DFT results

## Y9Sn4S10 in Cmmm
r²SCAN results
width of the spectral range with hyperbolic behavior: 0.71 eV
C* (CIE L*C*h): 14
L* colour parameter: 62
CIELAB red–green component: 5
color coordinate b*: 13
minimum plasma frequency over polarization directions: 0.75 eV

## Na3Zr4Se7 in C2/m
r²SCAN results
width of the spectral range with hyperbolic behavior: 0.77 eV
C* (CIE L*C*h): 25
L* colour parameter: 64
CIELAB red–green component: 7
color coordinate b*: 24
minimum plasma frequency over polarization directions: 1.01 eV

## GaAl2 in P4/nmm
r²SCAN+rVV10 results
width of the spectral range with hyperbolic behavior: 0.00 eV
C* (CIE L*C*h): 0.0
L* colour parameter: 97
CIELAB red–green component: 0.00
color coordinate b*: 0.0
minimum plasma frequency over polarization directions: 11.35 eV

## Bi3 Na2 Sn1 in Pmn2₁
r²SCAN+rVV10 results
width of the spectral range with hyperbolic behavior: 0.00 eV
C* (CIE L*C*h): 1
L* colour parameter: 87
CIELAB red–green component: -1
color coordinate b*: 0.0
minimum plasma frequency over polarization directions: 2.96 eV

## zirconium mononitride in R3̄m
r²SCAN+rVV10 results
width of the spectral range with hyperbolic behavior: 0.00 eV
C* (CIE L*C*h): 15
L* colour parameter: 71
CIELAB red–green component: 7
color coordinate b*: 13
minimum plasma frequency over polarization directions: 3.02 eV

## VRe in Pm-3m
r²SCAN results
width of the spectral range with hyperbolic behavior: 0.00 eV
C* (CIE L*C*h): 1
L* colour parameter: 79
CIELAB red–green component: -1
color coordinate b*: 0.0
minimum plasma frequency over polarization directions: 5.47 eV

## SnMoO2 in C2/m
r²SCAN results
width of the spectral range with hyperbolic behavior: 1.87 eV
C* (CIE L*C*h): 7
L* colour parameter: 75
CIELAB red–green component: 6
color coordinate b*: 4
minimum plasma frequency over polarization directions: 0.57 eV

## Al9 Cu5 S20 Ti1 in C2/m
r²SCAN results
width of the spectral range with hyperbolic behavior: 0.00 eV
C* (CIE L*C*h): 7
L* colour parameter: 41
CIELAB red–green component: 3
color coordinate b*: -7
minimum plasma frequency over polarization directions: 1.66 eV

## Ca2 Na7 Pd1 in Cmcm
r²SCAN results
width of the spectral range with hyperbolic behavior: 0.00 eV
C* (CIE L*C*h): 9
L* colour parameter: 93
CIELAB red–green component: 0.00
color coordinate b*: 9
minimum plasma frequency over polarization directions: 3.41 eV

## Co3 Rh1 Si8 in Pm3̄m
r²SCAN results
width of the spectral range with hyperbolic behavior: 0.00 eV
C* (CIE L*C*h): 5
L* colour parameter: 62
CIELAB red–green component: 3
color coordinate b*: -4
minimum plasma frequency over polarization directions: 5.53 eV

## LaIn14As in P4/mmm
r²SCAN+rVV10 results
width of the spectral range with hyperbolic behavior: 0.00 eV
C* (CIE L*C*h): 1
L* colour parameter: 95
CIELAB red–green component: -1
color coordinate b*: 1
minimum plasma frequency over polarization directions: 1.91 eV

## Ba3 La1 N8 Ti2 Zr2 in Pm
r²SCAN+rVV10 results
width of the spectral range with hyperbolic behavior: 0.00 eV
C* (CIE L*C*h): 6
L* colour parameter: 55
CIELAB red–green component: -1
color coordinate b*: -6
minimum plasma frequency over polarization directions: 1.44 eV

## Ag1 Al1 in P6̄m2
r²SCAN results
width of the spectral range with hyperbolic behavior: 0.00 eV
C* (CIE L*C*h): 3
L* colour parameter: 88
CIELAB red–green component: -1
color coordinate b*: -3
minimum plasma frequency over polarization directions: 6.63 eV

## Cu1 In8 O8 in Fm3̄m
r²SCAN results
width of the spectral range with hyperbolic behavior: 0.00 eV
C* (CIE L*C*h): 13
L* colour parameter: 59
CIELAB red–green component: -10
color coordinate b*: -9
minimum plasma frequency over polarization directions: 2.50 eV

## TiTaRe2 in Fm-3m
r²SCAN results
width of the spectral range with hyperbolic behavior: 0.00 eV
C* (CIE L*C*h): 1
L* colour parameter: 75
CIELAB red–green component: 0.00
color coordinate b*: 1
minimum plasma frequency over polarization directions: 6.78 eV

## Ga1 Mo4 O6 in P4/mbm
r²SCAN results
width of the spectral range with hyperbolic behavior: 0.11 eV
C* (CIE L*C*h): 10
L* colour parameter: 66
CIELAB red–green component: 10
color coordinate b*: 3
minimum plasma frequency over polarization directions: 1.58 eV

## BaY3Te4 in P63mc
r²SCAN results
width of the spectral range with hyperbolic behavior: 0.00 eV
C* (CIE L*C*h): 24
L* colour parameter: 42
CIELAB red–green component: 23
color coordinate b*: -7
minimum plasma frequency over polarization directions: 2.34 eV

## HoAl3 in R-3m
r²SCAN results
width of the spectral range with hyperbolic behavior: 0.00 eV
C* (CIE L*C*h): 1
L* colour parameter: 82
CIELAB red–green component: 1
color coordinate b*: 0.0
minimum plasma frequency over polarization directions: 3.91 eV

## Al3 Mg1 Pd4 in I4/mmm
r²SCAN results
width of the spectral range with hyperbolic behavior: 0.00 eV
C* (CIE L*C*h): 46
L* colour parameter: 82
CIELAB red–green component: 9
color coordinate b*: 45
minimum plasma frequency over polarization directions: 7.65 eV

## Ga7 La8 Si9 in P6̄m2
r²SCAN+rVV10 results
width of the spectral range with hyperbolic behavior: 0.00 eV
C* (CIE L*C*h): 10
L* colour parameter: 75
CIELAB red–green component: 4
color coordinate b*: 9
minimum plasma frequency over polarization directions: 2.53 eV

## HfNb2S9 in P21/m
r²SCAN results
width of the spectral range with hyperbolic behavior: 1.33 eV
C* (CIE L*C*h): 8
L* colour parameter: 68
CIELAB red–green component: 1
color coordinate b*: 8
minimum plasma frequency over polarization directions: 0.68 eV

## LiPdTe2 in R-3m
r²SCAN results
width of the spectral range with hyperbolic behavior: 0.00 eV
C* (CIE L*C*h): 5
L* colour parameter: 78
CIELAB red–green component: -2
color coordinate b*: 5
minimum plasma frequency over polarization directions: 3.65 eV

## Ga10 N8 O1 in P3m1
r²SCAN results
width of the spectral range with hyperbolic behavior: 0.22 eV
C* (CIE L*C*h): 11
L* colour parameter: 52
CIELAB red–green component: 4
color coordinate b*: 10
minimum plasma frequency over polarization directions: 0.85 eV

## NaCl-type protactinium monocarbide
r²SCAN+rVV10 results
width of the spectral range with hyperbolic behavior: 0.00 eV
C* (CIE L*C*h): 1
L* colour parameter: 67
CIELAB red–green component: 1
color coordinate b*: 1
minimum plasma frequency over polarization directions: 5.76 eV